DFT results

DFT-r2SCAN predicts that ordered Sn0.5Si3.5N5 (P2_1/m) has a formation energy of -1.10 eV/atom. phonons at Γ and the response to a field (r2SCAN) gives TlCu3S2 (P-3m1) (temperature: 900, bands: hse06, carriers: holes, doping: 19) a static permittivity, as AMSET was given it of 14.8 and a polar phonon's effective energy of 9 meV. DFT-r2SCAN predicts that the hafnium monoboride (010) surface (Cmcm) has a work function of 3.49 eV. DFT-r2SCAN gives K2Li2Ba4Ag4Po3Te9 (Pmm2) a volume of 32.1 Å³/atom. DFT-r2SCAN predicts that Be4SiC3 (P-4m2) has a bulk modulus of 213 GPa. DFT-r2SCAN predicts that BaS7 (C2) has a formation energy of -0.60 eV/atom. DFT-r2SCAN gives HfGeBr3Cl3 (R3) a formation energy of -1.41 eV/atom. DFT-r2SCAN predicts that ScGeSe (P4/nmm) (spin-orbit: if heavy) has a phonon-limited resistivity at 300 K along the best direction in r2SCAN, with any correction for spin-orbit coupling of 16.79 μΩ cm, a ratio of the highest to the lowest resistivity by direction in r2SCAN, with any correction for spin-orbit coupling of 17.07, a phonon-limited resistivity at 77 K by Ziman's formula in r2SCAN, with any correction for spin-orbit coupling of 3.88 μΩ cm, a rise of the phonon-limited resistivity with temperature at 300 K in r2SCAN, with any correction for spin-orbit coupling of 0.360 % per K, a Drude lifetime of the electrons at 300 K in r2SCAN, with any correction for spin-orbit coupling of 6.9 fs and a plasma energy in r2SCAN, with any correction for spin-orbit coupling of 5.39 eV. r2SCAN+rVV10 gives the (001) surface of Sr3PdH4O (P4/mmm) a surface energy of 0.26 J/m2. DFT-r2SCAN predicts that MgIrO3 (R-3) has a net magnetic moment of 0.20 μB/atom. DFT-r2SCAN predicts that Pd16Se7 (I-43m) has a formation energy of -0.23 eV/atom. DFT-r2SCAN gives SrNd2B15H2 (I4/mmm) a density of 4.37 g/cm³, an energy above competing phases of 22 meV/atom and a states at Fermi level of 0.08 per eV per atom.